Computed values

Task: estimate the DFT (r2SCAN) result for Si incorporated on the Sb sublattice complexed with a Sb vacancy (Si_{Sb}–V_{Sb}) in zinc-blende GaSb [F-43m, cubic] (charge state +2) (remark: such values missed their lab check, which had only other elements; one k-point can split like atoms by about 0.3 eV).
Answer: defect-induced change in the 2p binding energy of one gallium atom 1.8 Å from the center of the defect (initial-state model, relative to the perfect crystal) 0.62 eV, ΔEB(Ga 2p) relative to the perfect crystal (initial state, mean of 2 atoms 3.3 Å from the defect centre) 0.10 eV, ΔEB(Sb 3d) relative to the perfect crystal (initial state, mean of 2 atoms 3.7 Å from the defect centre) 0.41 eV, ΔEB(Ga 2p) relative to the perfect crystal (initial state, mean of 2 atoms 3.9 Å from the defect centre) 0.96 eV, defect-induced change in the 2p binding energy of one gallium atom 4.4 Å from the center of the defect (initial-state model, relative to the perfect crystal) 0.04 eV and defect-induced change in the 3d binding energy of one antimony atom 4.8 Å from the center of the defect (initial-state model, relative to the perfect crystal) 0.23 eV